First-principles data

DFT (r2SCAN) predicts that w-GaN:In with In at 8.33% of cation sites ((0001) thin film, in-plane biaxial strain +3%, one Ga44In4N48 quasirandom supercell, homogeneous ferroelectric switching along the path through the planar h-BN-like configuration) (remark: not checked against measurements) has an energy barrier for polarization reversal of 427.9 meV per formula unit, an E_reversed − E_initial (dopants fixed in place) of 0.0 meV per formula unit and a P_sp (half the switching charge along c) of 120.2 μC cm⁻². DFT-LDA predicts that Pca21-phase HfO2 with calcium on 3.12% of its cation sites, 1.56% of its O sites vacant to compensate and a further 3.12% vacant without compensation (zero stress, single Hf31CaO61 SQS, homogeneous polarization switching via Pbcm, O ions crossing the cation planes) (remark: not checked against measurements) has an energy barrier for polarization reversal of 152.1 meV per formula unit, an E_reversed − E_initial (dopants fixed in place) of 13.9 meV per formula unit and a P_sp (half the switching charge along c) of 65.7 μC cm⁻². r2SCAN+rVV10 predicts that wurtzite AlN:Zr with 6.25% cation-site substitution and 2.08% of cation sites vacant for charge compensation ((0001) thin film, in-plane biaxial strain +1%, one Al44Zr3N48 quasirandom supercell, homogeneous ferroelectric switching along the path through the planar h-BN-like configuration) (remark: not checked against measurements) has an energy barrier for polarization reversal of 263.7 meV per formula unit, an E_reversed − E_initial (dopants fixed in place) of 0.1 meV per formula unit and a P_sp (half the switching charge along c) of 120.5 μC cm⁻². r2SCAN+rVV10 predicts that wurtzite Al0.75Sc0.25N:Si with 6.25% cation-site substitution and 2.08% of cation sites vacant for charge compensation ((0001) thin film, in-plane biaxial strain -2%, one Al32Sc12Si3N48 quasirandom supercell, homogeneous ferroelectric switching along the path through the planar h-BN-like configuration) (remark: not checked against measurements) has an energy barrier for polarization reversal of 419.2 meV per formula unit, an E_reversed − E_initial (dopants fixed in place) of -1.8 meV per formula unit and a P_sp (half the switching charge along c) of 127.4 μC cm⁻². HSE06 on r2SCAN+rVV10 geometries gives wurtzite Zn0.67Mg0.33O with La on 4.17% of the cation sites and compensating vacancies on 2.08% of the cation sites (stress-free, one quasi-random Zn29Mg16La2O48 cell, uniform polarization reversal through the layered hexagonal structure) (remark: not checked against measurements) an energy barrier for polarization reversal of 54.8 meV per formula unit. HSE06 on r2SCAN+rVV10 geometries predicts that polar Pca2₁ HfO2 containing Na on 6.25% of cation sites together with compensating O-site vacancies on 4.69% of O sites (zero stress, single Hf30Na2O61 SQS, homogeneous polarization switching via Pbcm, O ions crossing the cation planes) (remark: not checked against measurements) has an energy barrier for polarization reversal of 199.8 meV per formula unit. DFT (PBEsol) gives wurtzite AlN with Ca on 8.33% of the cation sites and Ti on 8.33% of the cation sites ((0001) film at +1% biaxial strain, one quasi-random Al40Ca4Ti4N48 cell, lowest unconstrained path found for polarization reversal in 48 formula units) (remark: not checked against measurements) an energy barrier for polarization reversal of 66.8 meV per formula unit. HSE06 on r2SCAN+rVV10 geometries gives polar Pca2₁ Hf0.75Zr0.25O2 containing Sc on 12.5% of cation sites together with compensating O-site vacancies on 3.12% of O sites (unstressed, one Hf21Zr7Sc4O62 SQS, +P to −P along the lowest unconstrained path located, 32 f.u. switched) (remark: not checked against measurements) an energy barrier for polarization reversal of 24.0 meV per formula unit. r2SCAN+rVV10 gives ZrO2:(Y,V) in the polar Pca2₁ phase, on 6.25% and 6.25% of cation sites respectively (zero stress, single Zr28Y2V2O64 SQS, homogeneous polarization switching via Pbcm, O ions crossing the cation planes) (remark: not checked against measurements) an energy barrier for polarization reversal of 109.1 meV per formula unit, an E_reversed − E_initial (dopants fixed in place) of 6.5 meV per formula unit and a P_sp (half the switching charge along c) of 79.7 μC cm⁻². r2SCAN+rVV10 predicts that polar Pca2₁ Hf0.5Zr0.5O2 containing Ba on 6.25% of cation sites together with compensating O-site vacancies on 3.12% of O sites ((001)-oriented film at 0% epitaxial strain, biaxial, one Hf15Zr15Ba2O62 special quasirandom structure, uniform switching through the Pbcm phase, oxygen ions passing through the cation planes) (remark: not checked against measurements) has an energy barrier for polarization reversal of 128.0 meV per formula unit, an E_reversed − E_initial (dopants fixed in place) of 0.1 meV per formula unit and a P_sp (half the switching charge along c) of 60.0 μC cm⁻². DFT (r2SCAN) predicts that polar orthorhombic (Pca21) Hf0.5Zr0.5O2 with Lu on 6.25% of the cation sites and compensating vacancies on 1.56% of the O sites ((001) film at +2% biaxial strain, one quasi-random Hf15Zr15Lu2O63 cell, uniform polarization reversal with the polar and spacer layers swapping roles) (remark: not checked against measurements) has an energy barrier for polarization reversal of 10.6 meV per formula unit, an E_reversed − E_initial (dopants fixed in place) of 5.5 meV per formula unit and a P_sp (half the switching charge along c) of 39.3 μC cm⁻². DFT (PBEsol) gives ZrO2:(Nb,N) in the polar Pca2₁ phase, 6.25% cation-site Nb and 3.12% anion-site N (unstressed, one Zr30Nb2O62N2 SQS, +P to −P along the lowest unconstrained path located, 32 f.u. switched) (remark: not checked against measurements; its saddle is one of uniform reversal) an energy barrier for polarization reversal of 36.3 meV per formula unit. r2SCAN+rVV10 predicts that Pca21-phase HfO2 doped with 3.12% Al and 3.12% Y (cation-site basis) and containing 1.56% compensating O vacancies (O-site basis) (zero stress, single Hf30AlYO63 SQS, homogeneous polarization switching via Pbcm, O ions crossing the cation planes) (remark: not checked against measurements) has an energy barrier for polarization reversal of 148.0 meV per formula unit, an E_reversed − E_initial (dopants fixed in place) of -0.7 meV per formula unit and a P_sp (half the switching charge along c) of 70.4 μC cm⁻². HSE06 on r2SCAN+rVV10 geometries predicts that Pca21-phase Hf0.5Zr0.5O2 doped with 3.12% Al and 3.12% Sc (cation-site basis) and containing 1.56% compensating O vacancies (O-site basis) (unstressed, one Hf15Zr15AlScO63 SQS, +P to −P along the lowest unconstrained path located, 32 f.u. switched) (remark: not checked against measurements) has an energy barrier for polarization reversal of 32.0 meV per formula unit. DFT (PBEsol) gives AlN (wurtzite), Ca content 16.7% and Hf content 16.7% of cation sites ((0001) thin film, in-plane biaxial strain +2%, one Al32Ca8Hf8N48 quasirandom supercell, homogeneous ferroelectric switching along the path through the planar h-BN-like configuration) (remark: not checked against measurements) an energy barrier for polarization reversal of 162.5 meV per formula unit, an E_reversed − E_initial (dopants fixed in place) of -16.0 meV per formula unit and a P_sp (half the switching charge along c) of 99.0 μC cm⁻². DFT (PBEsol) predicts that polar Pca2₁ Hf0.5Zr0.5O2 containing Sr on 3.12% of cation sites together with compensating O-site vacancies on 1.56% of O sites ((001)-oriented film at -3% epitaxial strain, biaxial, one Zr16Hf15SrO63 special quasirandom structure, uniform switching through the Pbcm phase, oxygen ions passing through the cation planes) (remark: not checked against measurements) has an energy barrier for polarization reversal of 112.3 meV per formula unit, an E_reversed − E_initial (dopants fixed in place) of 0.6 meV per formula unit and a P_sp (half the switching charge along c) of 63.4 μC cm⁻². DFT (PBEsol) gives AlN (wurtzite), Mg content 8.33% and Si content 8.33% of cation sites ((0001) film, equibiaxial strain -2%, one SQS realization (Al40Mg4Si4N48), lowest unconstrained path found for polarization switching in 48 f.u.) (remark: not checked against measurements) an energy barrier for polarization reversal of 88.3 meV per formula unit. DFT-LDA predicts that polar orthorhombic (Pca21) ZrO2 with uncompensated vacancies on 3.12% of the O sites ((111) film at +2% biaxial strain, Zr32O62 cell, uniform polarization reversal with oxygen crossing the cation planes, through Pbcm) (remark: not checked against measurements) has an energy barrier for polarization reversal of 136.6 meV per formula unit, an E_reversed − E_initial (dopants fixed in place) of 4.9 meV per formula unit and a P_sp (half the switching charge along c) of 67.3 μC cm⁻². DFT (r2SCAN) predicts that HfO2:(La,Ta) in the polar Pca2₁ phase, on 6.25% and 6.25% of cation sites respectively ((001) film, +2% biaxial strain, Hf28La2Ta2O64 SQS cell, homogeneous polarization switching with polar and spacer layers interchanged) (remark: not checked against measurements) has an energy barrier for polarization reversal of 3.2 meV per formula unit, an E_reversed − E_initial (dopants fixed in place) of -4.1 meV per formula unit and a P_sp (half the switching charge along c) of 39.9 μC cm⁻². DFT (PBEsol) gives AlN (wurtzite), Ca content 8.33% and Hf content 8.33% of cation sites ((0001) thin film, in-plane biaxial strain -1%, one Al40Ca4Hf4N48 quasirandom supercell, homogeneous ferroelectric switching along the path through the planar h-BN-like configuration) (remark: not checked against measurements) an energy barrier for polarization reversal of 393.1 meV per formula unit, an E_reversed − E_initial (dopants fixed in place) of 16.1 meV per formula unit and a P_sp (half the switching charge along c) of 127.1 μC cm⁻². HSE06 on r2SCAN+rVV10 geometries predicts that GaN (wurtzite), Zn content 16.7% and Sn content 16.7% of cation sites (zero stress, single Ga32Zn8Sn8N48 SQS, homogeneous polarization switching via the nonpolar h-BN-like phase) (remark: not checked against measurements) has an energy barrier for polarization reversal of 392.5 meV per formula unit. DFT (r2SCAN) gives hexagonal wurtzite Zn0.67Mg0.33O having Li on 8.33% of its cation sites and compensating vacancies on 4.17% of its O sites (unstressed, one Zn28Mg16Li4O46 SQS, +P to −P along the lowest unconstrained path located, 48 f.u. switched) (remark: not checked against measurements) an energy barrier for polarization reversal of 43.4 meV per formula unit. DFT (r2SCAN) predicts that the polar Pca2₁ phase of Hf0.75Zr0.25O2 with 6.25 cat.% Ge (zero stress, single Hf23Zr7Ge2O64 SQS, homogeneous polarization switching via Pbcm, O ions crossing the cation planes) (remark: not checked against measurements) has an energy barrier for polarization reversal of 184.1 meV per formula unit, an E_reversed − E_initial (dopants fixed in place) of -0.2 meV per formula unit and a P_sp (half the switching charge along c) of 79.3 μC cm⁻². DFT (r2SCAN) predicts that wurtzite AlN with Hf on 6.25% of the cation sites and compensating vacancies on 2.08% of the cation sites ((0001) film at 0% biaxial strain, one quasi-random Al44Hf3N48 cell, lowest unconstrained path found for polarization reversal in 48 formula units) (remark: not checked against measurements) has an energy barrier for polarization reversal of 77.2 meV per formula unit.